Calculated properties

| Compound | Space group | Case | Theory | Remark | Result |
|---|---|---|---|---|---|
| HfZrN2 | R-3m | (10-11) surface, ending in half a plane of Hf over N | r²SCAN | - | outward shift δz of outer Hf atoms with respect to mid-slab -0.20 Å |
| Fe5Si2B | I4/mcm | (101) surface, ending in Fe over Si | r²SCAN | - | outward shift δz of outer Fe atoms with respect to mid-slab -0.20 Å |
| Ru4YB4 | I4_1/acd | (101) surface plane, top layer B, then Ru | r²SCAN | - | outward shift δz of outer B atoms with respect to mid-slab -0.27 Å |
| orthorhombic Ti2La2O7 | Cmc2_1 | (010) surface plane, top layer O, then LaO | r²SCAN | - | outward shift δz of outer O atoms with respect to mid-slab -0.07 Å |
| MgBaSi | Pnma | (100) surface plane, top layer Ba, then Mg | r²SCAN | The ionisation energy lies outside the usual range, so it may be wrong | outward shift δz of outer Ba atoms with respect to mid-slab -0.13 Å |
| Pt3Sc2Si2 | Pbam | (201) surface plane, top layer Si, then Sc | r²SCAN | - | outward shift δz of outer Si atoms with respect to mid-slab -0.01 Å |
| Al3LaCaO7 | P2_1 | (100) surface plane, top layer half a layer of La, then Ca | r²SCAN | - | outward shift δz of outer La atoms with respect to mid-slab -0.29 Å |
| CaCTeO5 | Pbca | (111) surface, ending in O over 3 O | r²SCAN | - | outward shift δz of outer O atoms with respect to mid-slab 0.04 Å |
| Fe2LaGe2 | I4/mmm | (103) surface plane, top layer Fe, then Ge | r²SCAN | - | outward shift δz of outer Fe atoms with respect to mid-slab -0.56 Å |
| InCuTeS | Cc | (010) surface plane, top layer InTe, then S | r²SCAN+rVV10 | - | outward shift δz of outer In atoms with respect to mid-slab -0.57 Å; outward shift δz of outer Te atoms with respect to mid-slab 0.11 Å |
| MnCo2 | Cmcm | (001) surface, ending in MnCo2 over MnCo2 | r²SCAN | - | outward shift δz of outer Mn atoms with respect to mid-slab 0.07 Å |
| IrSc6O12 | R-3 | (11-20) surface plane, top layer Sc, then O | r²SCAN | - | outward shift δz of outer Sc atoms with respect to mid-slab -0.34 Å |